Calculated properties

band alignment in G0W0 (on r2SCAN's bands) gives the Na2SrBi3ReO13 (0001) surface (space group #147) an IP (G0W0) of 9.85 eV and an EA (G0W0) of 6.78 eV.

band alignment in G0W0 (on r2SCAN's bands) gives the TiTeO5 (110) surface (space group #14) (remark: about 0.7 eV less on a face of like energy) an IP (G0W0) of 10.19 eV and a G0W0 electron affinity of the most stable surface of 6.18 eV.

G₀W₀@r2SCAN, with the vacuum from r2SCAN predicts that the RbSc3Ta2W2O16 (100) surface (space group #13) has an IP (G0W0) of 4.35 eV and an EA (G0W0) of -1.09 eV.

band alignment in G0W0 (on r2SCAN's bands) gives the GaO (0001) surface (space group #194) an IP (G0W0) of 7.94 eV and a G0W0 electron affinity of the most stable surface of 5.53 eV.